Calculated properties

DFT (LDA) gives Ge5 Si3 in R3m, no. 160 (biaxial ε∥ = +1.5%, (0001) plane) an ε⊥ (normal to the (0001) plane) of -0.585 %.